DFT results

| Compound | Space group | System | Method | Remark | Result |
|---|---|---|---|---|---|
| hydroxylated (101) face of α-cristobalite SiO$_{2}$ with 4.9 OH nm⁻² present as single silanols | - | band of the antisymmetric C-H stretch of CH3 bonded to N (the higher in wavenumber of 2 such; 2 modes per cell) at the reacting site after the step O-Mo(NMe2)3* → O-MoH(NMe2)2* + MeN=CH2 (earlier: Mo(NMe2)4 binds at O-H and loses NMe2 as HNMe2), cell area 1.6 nm² | GGA-PBEsol | not checked against measurements; the product may have lower forms; rough, from few k-points | infrared intensity (per cell, summed over both in-plane directions) 13 km/mol |
| intermediate of the gas-phase ligand exchange NbH3Cp2 + AlH3 → NbH4Cp + AlH2Cp | - | S = 0, new bonds formed and old bonds not yet broken | ωB97X-D3(BJ) | - | Nb-C distance (bond that the reaction breaks) 2.66 Å; Nb-C Mayer bond order (bond that the reaction breaks) 0.28; Al-H distance (bond that the reaction breaks) 1.74 Å; Al-H Mayer bond order (bond that the reaction breaks) 0.52; Nb-H distance (bond that the reaction forms) 1.88 Å; Nb-H Mayer bond order (bond that the reaction forms) 0.45 |
| h-boron nitride | P6$_{3}$/mmc | complex formed by Si on the B site and Si on the B site (SiB–SiB), at the measured lattice, charge +1, spin 1/2, about C1 symmetry, nucleus: N with 3 B at 1.44 to 1.45 Å, 3.77 Å from the atom with the most spin | DD-PBE0 on HSE06 geometries | - | isotropic ¹⁴N hyperfine coupling a 1.94 MHz; axial ¹⁴N hyperfine coupling b (A∥ = a + 2b) 0.39 MHz; quadrupole coupling eQVzz/h of ¹⁴N -0.07 MHz; net spin on the atom (in its Voronoi cell) 0.010 electrons |
| baddeleyite-type hafnium oxide | - | complex formed by W on the Hf site and a vacancy on the Hf sublattice (WHf–VHf), M$_{tot}$ = 1 μ_B at q = +1, M$_{tot}$ = 0 μ_B at q = 0, metastable state at q = 0 | HSE | one charge is never the lowest (negative U) | mass-weighted displacement ΔQ between the charge states (+1/0) 3.58 amu^½ Å; largest displacement of an atom between the charge states (+1/0) 0.14 Å |